DFT results

formula  space group  theory  nearest-neighbour Co–Ru distance [Å]  nearest-neighbour Nb–Ni distance [Å]
RuNiCoNb  Pmmm, no. 47  r2SCAN  2.63  2.63